Computed values

PBEsol gives Sc2GeS (#166) a bulk modulus of 90 GPa. PBEsol gives Na4RaP2 (#166) a bulk modulus of 30 GPa. PET-OMat-S (machine-learned potential) predicts that CdWN2 (#186) has a bulk modulus of 175 GPa. PBEsol predicts that CsLiZnF6 (#149) has a bulk modulus of 23 GPa. PBEsol gives TiW3CN3 (P-6m2) a bulk modulus of 384 GPa. PBEsol gives SrPd3Au2 (#191) a bulk modulus of 123 GPa. PBEsol gives Ta5Mo3 (#25) a bulk modulus of 233 GPa. SG4 predicts that RbLi2ScAs2 (P-3m1) has a bulk modulus of 35 GPa.